{"formula": "titanium aluminum arsenide Ti6AlAs2", "sg": "No. 189", "case": "Cd_Al, 25% Cd", "xc": "r2SCAN meta-GGA", "lattice parameter a [angstrom]": 6.886, "lattice constant c [angstrom]": 3.610, "average distance from the dopant site to its 9 nearest neighbors [angstrom]": 2.683, "per-atom volume change ΔV/V0 [%]": 0.853}